DFT results

At the PBE level, the (11-20) surface plane of SrLi₄CTe (R3m) (thickness t = 4.3 Å) (remark: doubtful: the cells may differ in a second way, such as a distortion that only some of them made, so their differences needn't come from the stated change) shows an ionization energy of 3.00 eV. At the HSE06@PBE level, the (110) surface plane of zinc-blende GaN (F-43m) (thickness t = 9.5 Å) shows an ionization energy of 6.66 eV. Measurements on GaN (P63mc) find an ionisation energy of 7.5 eV (p-type; sum of electron affinity and band gap). At the PBEsol level, the (100) surface plane of columbite TiO₂ (thickness t = 6.8 Å) shows an ionization energy of 7.82 eV. Measurements on TiO2 (anatase, I41/amd) find an ionisation energy of 7.3 eV (valence band maximum relative to vacuum). According to revPBE, an isolated sheet of Pt₃Se₂S₄ has an ionization energy of 5.87 eV.